Calculated properties

## MgZn<sub>3</sub>Se<sub>2</sub>Te<sub>2</sub> [P3m1], Sb substituting for Zn (Sb<sub>Zn</sub>) (next to 1 Se and 3 Te), 1/12 substitution
DFT (PBEsol) results
substitution energy: 2.3 eV

## Ti2Pd9Al [P4/mmm], Zn substituting for Al, 1 in 4
DFT (PBEsol) results
substitution energy: 1.2 eV

## TiPdNi2Ge2 [P4mm], As substituting for Ge (next to 4 Ni, 4 Pd and 1 Ti), 1 in 8
PET-OMat-S (machine-learned potential) results
substitution energy: -0.2 eV

## Zn2SiO5 [Cm], Al substituting for Zn, 1 in 8
SOGGA results
substitution energy: -3.3 eV

## BaIr<sub>2</sub> [P4<sub>3</sub>32], Cu substituting for Ir (Cu<sub>Ir</sub>), 1/16 substitution
hybrid DFT (HSE06) results
substitution energy: 1.2 eV

## Pt<sub>4</sub>S<sub>4</sub>SeTe<sub>3</sub> [Cm], As substituting for S (As<sub>S</sub>) (site 1 of 3), 1/12 substitution
DFT (PBEsol) results
substitution energy: 0.0 eV

## AuSnSb [F-43m], Bi substituting for Sb (Bi<sub>Sb</sub>), 1/8 substitution
AM05 results
remark: doubtful: it includes the strain energy of another functional's geometry
substitution energy: 0.0 eV

## Cs<sub>3</sub>IrO<sub>4</sub> [I4/mmm], S substituting for O (S<sub>O</sub>), 1/16 substitution
DFT (PBEsol) results
substitution energy: 1.9 eV

## CsCl-type rhodium aluminide, Sb substituting for Al (Sb<sub>Al</sub>), 1/16 substitution
DFT (r2SCAN) results
substitution energy: 3.3 eV

## Ga<sub>2</sub>GeO<sub>5</sub> [Pnnm], S substituting for O (S<sub>O</sub>) (site 2 of 4), 1/20 substitution
DFT (LDA) results
remark: doubtful: it includes the strain energy of another functional's geometry
substitution energy: 3.5 eV

## Hf<sub>2</sub>ZrSeTe<sub>5</sub> [P3m1], Ta substituting for Hf (Ta<sub>Hf</sub>) (next to 6 Te), 1/8 substitution
PET-OMAD-S (machine-learned potential) results
remark: doubtful: it includes the strain energy of another functional's geometry
substitution energy: 1.6 eV

## benitoite-type BaSi<sub>4</sub>O<sub>9</sub>, Ni substituting for Si (Ni<sub>Si</sub>) (6-fold site), 1/8 substitution
hybrid DFT (HSE06) results
substitution energy: 7.2 eV

## Mn<sub>2</sub>Pt<sub>9</sub>Sn [P4/mmm], vanadium substituting for Mn, 1/4 substitution
MACE-MPA-0 (machine-learned potential) results
substitution energy: -0.4 eV

## La<sub>2</sub>InGe<sub>2</sub> [P4/mbm], Pb substituting for In (Pb<sub>In</sub>), 1/6 substitution
DFT (PBEsol) results
substitution energy: 0.0 eV

## InAsS3 [Pnma], Si substituting for As, 1 in 8
HSE06+D3(BJ) results
remark: doubtful: it includes the strain energy of another functional's geometry
substitution energy: 0.2 eV

## Ti<sub>2</sub>CN [P3m1], Mo substituting for Ti (Mo<sub>Ti</sub>) (site 1 of 6), 1/24 substitution
DFT (r2SCAN) results
remark: doubtful
substitution energy: 2.6 eV

## trigonal Ge<sub>2</sub>Bi<sub>2</sub>Te<sub>5</sub>, P substituting for Te (P<sub>Te</sub>) (next to 3 Bi and 3 Ge), 1/20 substitution
DFT (LDA) results
remark: doubtful: it includes the strain energy of another functional's geometry
substitution energy: 0.8 eV

## CN [Pnnm], As substituting for C (As<sub>C</sub>), 1/16 substitution
PET-OMat-S (machine-learned potential) results
substitution energy: 6.0 eV

## alpha-lead dioxide, Fe substituting for Pb (Fe<sub>Pb</sub>), 1/8 substitution
DFT (r2SCAN) results
remark: doubtful
substitution energy: -0.2 eV

## Y<sub>5</sub>Ir<sub>3</sub> [P6<sub>3</sub>/mcm], Hf substituting for Y (Hf<sub>Y</sub>) (14-fold site), 1/20 substitution
DFT (PBEsol) results
substitution energy: -0.1 eV

## niobium monosulfide [P3m1], Ni substituting for Nb (Ni<sub>Nb</sub>), 1/18 substitution
hybrid DFT (HSE06) results
substitution energy: 0.5 eV

## SrIr<sub>2</sub>As<sub>2</sub> [I4/mmm], Sn substituting for As (Sn<sub>As</sub>), 1/10 substitution
PET-MAD-S 1.6 (machine-learned potential) results
substitution energy: 0.5 eV

## Pt [I4/mmm], Be substituting for Pt, 1 in 36
DFT (r2SCAN) results
substitution energy: -1.2 eV

## barium nickelate [P6<sub>3</sub>mc], Ga substituting for Ni (Ga<sub>Ni</sub>), 1/6 substitution
DFT (PBEsol) results
substitution energy: -1.1 eV